Calculated properties

We ran BEEF-vdW on a (010)-oriented surface of Ni1 Yb1 (Pnma, orthorhombic) (5.8 Å thick film) (remark: doubtful: it includes the strain energy of another functional's geometry) and found that its surface energy is 1.03 J/m2.
When the (11-20) surface of TlCdSbCl6 (P312) (3.4 Å film) is calculated with GGA-PBEsol, the surface energy is 0.18 J/m2.
When a (11-20)-oriented surface of Au1 Ba2 Mg1 (R3m, rhombohedral) (19.0 Å thick film) is calculated with vdW-DF-C09 (remark: doubtful: it includes the strain energy of another functional's geometry), the surface energy is 0.72 J/m2.
When a (110)-oriented surface of Co3 Ti2 Y1 (P4/mmm, tetragonal) (8.4 Å thick film) is calculated with MACE-MPA-0 (machine-learned potential), the surface energy is 1.31 J/m2.
We ran BEEF-vdW on a (100)-oriented surface of Ir3 Rh1 (I4/mmm, tetragonal) (5.7 Å thick film) (remark: doubtful: it includes the strain energy of another functional's geometry) and found that its surface energy is 2.76 J/m2.
When the (100) surface of Sc2Cu2In (P4/mbm) (3.6 Å film) is calculated with SCAN+rVV10 (remark: doubtful: it includes the strain energy of another functional's geometry), the surface energy is 1.68 J/m2.
When a (110)-oriented surface of Ga1 In2 Mg1 (I-4m2, tetragonal) (8.8 Å thick film) is calculated with SevenNet-l3i5 (machine-learned potential), the surface energy is 0.36 J/m2.
When the (110) surface of NaTaN2 (I-42d) (11.3 Å film) is calculated with r2SCAN+D3(BJ)-ATM, the surface energy is 2.15 J/m2.
When a (110)-oriented surface of Al1 Cu1 Ir1 Zr1 (F-43m, cubic) (6.6 Å thick film) is calculated with GGA-PBEsol, the surface energy is 1.77 J/m2.
When a (100)-oriented surface of Cr1 Ir2 Rh1 (I-4m2, tetragonal) (3.8 Å thick film) is calculated with r²SCAN (remark: doubtful), the surface energy is 2.62 J/m2.
We ran HSE on the (110) surface of Cr4SnS8 (F-43m) (10.6 Å film) (remark: doubtful: it includes the strain energy of another functional's geometry) and found that its surface energy is 0.99 J/m2.
When a (110)-oriented surface of Al1 Mo1 Ru1 (I4mm, tetragonal) (4.2 Å thick film) is calculated with BEEF-vdW (remark: doubtful: it includes the strain energy of another functional's geometry), the surface energy is 2.54 J/m2.
When a (110)-oriented surface of Rh1 Ru1 Ti1 Zn1 (F-43m, cubic) (6.4 Å thick film) is calculated with r²SCAN, the surface energy is 2.18 J/m2.
When a (001)-oriented surface of Mg1 O6 Si2 Zn1 (C2/c, monoclinic) (9.9 Å thick film) is calculated with rigid-ion Morse (force field), the surface energy is 1.62 J/m2.
When the (110) surface of CaSiN2 (I-42d) (9.2 Å film) is calculated with HSEsol (remark: doubtful: it includes the strain energy of another functional's geometry), the surface energy is 1.69 J/m2.
We ran HSE on a (100)-oriented surface of Ca1 F3 Rb1 (P4/mbm, tetragonal) (12.5 Å thick film) and found that its surface energy is 0.50 J/m2.
When a (110)-oriented surface of Bi1 Ca1 I1 O2 (Cmcm, orthorhombic) (5.2 Å thick film) is calculated with r²SCAN, the surface energy is 0.61 J/m2.
When a (10-10)-oriented surface of F6 Mg1 Zn2 (P-31m, trigonal) (17.7 Å thick film) is calculated with r²SCAN, the surface energy is 0.86 J/m2.
We ran HSE on a (11-20)-oriented surface of C4 Nb1 Ta2 V1 (R-3m, rhombohedral) (6.2 Å thick film) (remark: doubtful: it includes the strain energy of another functional's geometry) and found that its surface energy is 3.43 J/m2.
We ran rVV10 on a (110)-oriented surface of Al1 Ru2 Si1 (P4/mmm, tetragonal) (8.3 Å thick film) (remark: doubtful: it includes the strain energy of another functional's geometry) and found that its surface energy is 2.17 J/m2.
When a (10-10)-oriented surface of Ag1 Cl6 Co1 Rb2 (P-3m1, trigonal) (5.9 Å thick film) is calculated with PBEsol+U (remark: doubtful: it includes the strain energy of another functional's geometry), the surface energy is 0.11 J/m2.
We ran MS-B86bl on the (11-20) surface of BaCu2Se2 (P-3m1) (4.2 Å film) (remark: doubtful: it includes the strain energy of another functional's geometry) and found that its surface energy is 0.10 J/m2.
When a (100)-oriented surface of Fe2 Na1 Sb2 (I4/mmm, tetragonal) (3.5 Å thick film) is calculated with LDA (remark: doubtful: it includes the strain energy of another functional's geometry), the surface energy is 0.92 J/m2.
When a (001)-oriented surface of Cr1 Mo4 V8 (C2/m, monoclinic) (9.1 Å thick film) is calculated with GGA-PBEsol, the surface energy is 3.34 J/m2.
When a (010)-oriented surface of Al2 As1 Ga2 Sb3 (Cm, monoclinic) (10.7 Å thick film) is calculated with PET-MAD-S 1.6 (machine-learned potential), the surface energy is 0.63 J/m2.
We ran HSE on the (010) surface of GaAl2PSb2 (Cm) (6.3 Å film) and found that its surface energy is 0.69 J/m2.
We ran GGA-PBEsol on the (11-20) surface of O3-NaTiS2 (R-3m) (10.4 Å film) and found that its surface energy is 0.64 J/m2.
When a (100)-oriented surface of Co3 Ta1 (I4/mmm, tetragonal) (7.2 Å thick film) is calculated with EAM (force field), the surface energy is 2.21 J/m2.
We ran vdW-DF on a (11-20)-oriented surface of N1 Ta1 W1 (P3m1, trigonal) (6.1 Å thick film) (remark: doubtful: it includes the strain energy of another functional's geometry) and found that its surface energy is 2.04 J/m2.
We ran r2SCAN+rVV10 on a (10-10)-oriented surface of Co3 Fe1 Pd2 (P-3m1, trigonal) (4.5 Å thick film) (remark: doubtful: it includes the strain energy of another functional's geometry) and found that its surface energy is 2.20 J/m2.
When a (110)-oriented surface of Ge1 Hg1 Sr2 (Fm-3m, cubic) (8.2 Å thick film) is calculated with r²SCAN, the surface energy is 0.66 J/m2.
We ran r2SCAN+SOC on a (001)-oriented surface of As1 Pd4 (P-421c, tetragonal) (11.3 Å thick film) (remark: doubtful: it includes the strain energy of another functional's geometry) and found that its surface energy is 1.54 J/m2.